Calculated properties

Formula	Symmetry	System	Method	Remark	Result
single Mn adatom at an A step (with a square microfacet) of Ir(111)	-	-	r2SCAN+rVV10	-	energy at the lower step edge relative to the terrace -1.155 eV
trinickel aluminide	Pm-3m	sulfur trapped by the nickel vacancy, S with 8 Ni and 4 Al neighbors	r2SCAN+rVV10 on rescaled r2SCAN geometries	not checked against measurements; run without spin, though r2SCAN would give the crystal moments	E_b of interstitial S to the vacancy (no ZPE, E_b > 0 for attraction) 2.78 eV; vacancy trap binding energy for the sulfur interstitial (attraction positive, r2SCAN ZPVE included) 2.84 eV
polar Pca2₁ Hf0.5Zr0.5O2 containing Sr on 3.12% of cation sites together with compensating O-site vacancies on 1.56% of O sites	-	uniform switching through the tetragonal structure, (111) film, ε_biax = -2%, one quasirandom Zr16Hf15SrO63 cell	r2SCAN+rVV10	the tetragonal structure is distorted	V_TS per cation 33.35 Å3; calculated energy gap (at the transition state) 4.11 eV
alpha-quartz SiO2	P3221	B on Si's site next to Zr on Si's site, in its lowest form at each charge	HSE06 hybrid DFT	the supercell may bias an open shell's anisotropy; it may have changed its form; not checked against measurements	formation energy at +2% (001) biaxial strain relative to the unstrained crystal, q = 0 -43 meV